the reaction Ir(CH2CHCH2)* + O* → Ir(CH2CHCH)* + OH* on Ir(111)
functional: RPBE//rev-vdW-DF2
reaction barrier referenced to the separately adsorbed reactants: 1.74 eV

the reaction RuCl2(CO)3* + AlH2* → RuCl(CO)3* + AlH2Cl* on Al-terminated RuAl(100)
functional: rev-vdW-DF2
remark: this method missed its lab check; only an estimate, as no saddle converged
reaction barrier referenced to the separately adsorbed reactants: 0.67 eV

step in which adsorbed TiI₄ and adsorbed SiH₃ react to give adsorbed TiI₃ and adsorbed SiH₃I on Si/Ti-terminated Ti₅Si₃(0001)
functional: r2SCAN+rVV10//rev-vdW-DF2
remark: the same calculation in rev-vdW-DF2 missed its lab check; run without spin, with rev-vdW-DF2's change with spin added; the program warned about an electronic state
reaction barrier referenced to the separately adsorbed reactants: 1.14 eV

Langmuir–Hinshelwood step MoO₂F₂* + BH₂* → MoO₂F* + BH₂F* on Mo(110)
functional: r2SCAN+rVV10//rev-vdW-DF2
remark: the same calculation in rev-vdW-DF2 missed its lab check; the saddle is only one stage's, and another may be higher; DFT didn't follow the whole path
reaction barrier referenced to the separately adsorbed reactants: 0.82 eV

CH₃C(O)O* + O* -> CH₂C(O)O* + OH* on Ru (0001)
functional: rev-vdW-DF2
remark: this method missed its lab check; the barrier may be too low, as DFT didn't follow the whole path
reaction barrier referenced to the separately adsorbed reactants: 1.89 eV

*NH₃ + *Cl → *NH₂ + *HCl on the mixed Al/Ir-terminated IrAl(110) surface
functional: optB88-vdW//rev-vdW-DF2
remark: the same calculation in rev-vdW-DF2 missed its lab check; a lower minimum lies just before the saddle
reaction barrier referenced to the separately adsorbed reactants: 1.35 eV

CpTiCl3* + AlH₃* → CpTiCl2* + AlH₃Cl* on the Al-terminated γ-TiAl(110) surface
functional: RPBE//rev-vdW-DF2
remark: may include the slab's own magnetism; the path may rise further; only an estimate, as no saddle converged; further bonds break past the saddle
reaction barrier referenced to the separately adsorbed reactants: 0.40 eV

the reaction CHCHCCHO* + O* → CHCHCCO* + OH* on Cu(111)
functional: RPBE//rev-vdW-DF2
reaction barrier referenced to the separately adsorbed reactants: 1.49 eV

reaction Cu(Me-amd)* + H* → Cu* + HMe-amd* on Al-terminated θ-CuAl2(001), HMe-amd: N,N'-dimethylacetamidine, Me-amd: N,N'-dimethylacetamidinate
functional: optB88-vdW//rev-vdW-DF2
remark: the same calculation in rev-vdW-DF2 missed its lab check; the surface itself rearranges; only an estimate, as no saddle converged
reaction barrier referenced to the separately adsorbed reactants: 1.20 eV

SiN(CH₃)₂_ads + H_ads → HN(CH₃)₂_ads + Si_ads on silicon-terminated PtSi(011) (lattice constants b < a < c)
functional: RPBE//rev-vdW-DF2
remark: the saddle is only one stage's, and another may be higher; DFT didn't follow the whole path
reaction barrier referenced to the separately adsorbed reactants: 1.27 eV

reaction RuF* + H* → Ru* + HF* on Ru/Si-terminated CsCl-type RuSi(110)
functional: optB88-vdW//rev-vdW-DF2
remark: the same calculation in rev-vdW-DF2 missed its lab check; the saddle is only one stage's, and another may be higher; DFT didn't follow the whole path
reaction barrier referenced to the separately adsorbed reactants: 1.03 eV

formation of IrCl₂* and SiCl₄* from IrCl₃* and SiCl₃* on the Si-terminated (011) facet of IrSi (unit cell with b < a < c)
functional: RPBE//rev-vdW-DF2
remark: a bond is so stretched that an adsorbate may be little more than its pieces; the barrier may be far too high, as the path may not begin at the reactant's lowest pose; the path may not begin at the reactant's pose; further bonds break past the saddle
reaction barrier referenced to the separately adsorbed reactants: 1.75 eV

CHCHC* + O* -> CCHC* + OH* on Rh (211)
functional: RPBE//rev-vdW-DF2
remark: a much lower path may exist
reaction barrier referenced to the separately adsorbed reactants: 1.83 eV

surface reaction MoO(OH)N(ads) + H(ads) → MoON(ads) + H₂O(ads) on Mo/N-terminated β-Mo₂N(001)
functional: rev-vdW-DF2
remark: this method missed its lab check; the saddle is only one stage's, and another may be higher; DFT didn't follow the whole path
reaction barrier referenced to the separately adsorbed reactants: 1.85 eV

Langmuir–Hinshelwood step Mo(OH)* + H* → Mo* + H₂O* on Si-terminated Mo₃Si(110)
functional: r2SCAN+rVV10//rev-vdW-DF2
remark: the same calculation in rev-vdW-DF2 missed its lab check; the saddle is only one stage's, and another may be higher; DFT didn't follow the whole path
reaction barrier referenced to the separately adsorbed reactants: 1.86 eV

CCHCH₂CH(O)CHC* + O* -> CCHCH(O)CH₂CC* + OH* on W (110)
functional: optB88-vdW//rev-vdW-DF2
remark: the same calculation in rev-vdW-DF2 missed its lab check
reaction barrier referenced to the separately adsorbed reactants: 1.66 eV

CoCl₂* + Al* → CoCl* + AlCl* on CoAl(110) (mixed Al/Co termination)
functional: RPBE//rev-vdW-DF2
remark: the saddle is only one stage's, and another may be higher; a lower minimum lies just before the saddle; DFT didn't follow the whole path; the top lies below the separated reactants or products
reaction barrier referenced to the separately adsorbed reactants: -0.05 eV

the reaction SiCl* + H* → HCl* + Si* on Si-terminated tetragonal MoSi2(112) precovered with 14.5 O per nm², 1.24 nm² cell
functional: r2SCAN+rVV10//rev-vdW-DF2
remark: the same calculation in rev-vdW-DF2 missed its lab check on clean surfaces' barriers; the surface itself rearranges; the layer rearranges into a higher form than its reference, and a lower one may exist; the layer has a lower arrangement that the search missed; the barrier may be too high, as the path starts above the reactants' lowest state; may include a further rebuilding of the surface
reaction barrier referenced to the separately adsorbed reactants: 3.25 eV
reverse barrier referenced to the products adsorbed separately: 0.68 eV

*Al(N(CH₃)₂)3 + *RhCl(PF₃)₂ → *Al(N(CH₃)₂)3Cl + *Rh(PF₃)₂ step over the Al–Rh-terminated RhAl (110) facet
functional: r2SCAN+rVV10//rev-vdW-DF2
remark: the same calculation in rev-vdW-DF2 missed its lab check; the saddle is only one stage's, and another may be higher; a much lower path may exist; DFT didn't follow the whole path
reaction barrier referenced to the separately adsorbed reactants: 2.22 eV

*TaI₅ + *AlCl₂ → *TaI₄ + *AlCl₂I on Al-terminated Al₃Ta(110)
functional: r2SCAN+rVV10//rev-vdW-DF2
remark: the same calculation in rev-vdW-DF2 missed its lab check; a lower minimum lies just before the saddle; the top lies below the separated reactants or products
reaction barrier referenced to the separately adsorbed reactants: -0.11 eV

*Al(CH₃CH(CH₂)CH₃)3 + *ScCl₃ → *Al(CH₃CH(CH₂)CH₃)3Cl + *ScCl₂ step over the Al–Sc-terminated Al₃Sc (111) facet
functional: optB88-vdW//rev-vdW-DF2
remark: the same calculation in rev-vdW-DF2 missed its lab check; only an estimate, as no saddle converged
reaction barrier referenced to the separately adsorbed reactants: 1.03 eV

the reaction AlH(CH3)2Br* + TiBr3* → Ti(CH3)Br3* + AlH(CH3)Br* on Al-terminated Al3Ti(110)
functional: r2SCAN+rVV10//rev-vdW-DF2
remark: the same calculation in rev-vdW-DF2 missed its lab check; may include the slab's own magnetism; the program warned about an electronic state
reaction barrier referenced to the separately adsorbed reactants: 0.48 eV

the reaction Ti(N(CH3)2)2Cl2* + Si* → Ti(N(CH3)2)2Cl* + SiCl* on Si-terminated C54-TiSi2(111)
functional: r2SCAN+rVV10//rev-vdW-DF2
remark: the same calculation in rev-vdW-DF2 missed its lab check; the surface itself rearranges; the barrier may be too low, as DFT didn't follow the whole path
reaction barrier referenced to the separately adsorbed reactants: 0.80 eV

step in which adsorbed AlI₃ and adsorbed NiCl₂ react to give adsorbed AlClI₃ and adsorbed NiCl on Al/Ni-terminated NiAl(110)
functional: rev-vdW-DF2
remark: this method missed its lab check; close to its periodic image, so may depend on the cell's size; only an estimate, as no saddle converged; further bonds break past the saddle
reaction barrier referenced to the separately adsorbed reactants: 0.32 eV

the reaction HF* + O* → OH* + F* on Si-terminated tetragonal WSi2(112)
functional: optB88-vdW//rev-vdW-DF2
remark: the same calculation in rev-vdW-DF2 missed its lab check; the surface itself rearranges; a lower minimum lies just before the saddle; the saddle is mainly another motion than the bond's breaking; the top lies below the separated reactants or products
reaction barrier referenced to the separately adsorbed reactants: -0.21 eV

iPr-amd* + NH₃* → HiPr-amd* + NH₂* on the Co(0001) surface, HiPr-amd: N,N'-diisopropylacetamidine, iPr-amd: N,N'-diisopropylacetamidinate
functional: rev-vdW-DF2
remark: this method missed its lab check
reaction barrier referenced to the separately adsorbed reactants: 1.03 eV

EtCp* + O* → cyclo[C(CHCH₃)CHCHCHCH]* + OH* on Ni(111)
functional: RPBE//rev-vdW-DF2
remark: the barrier may be too low, as DFT didn't follow the whole path
reaction barrier referenced to the separately adsorbed reactants: 1.08 eV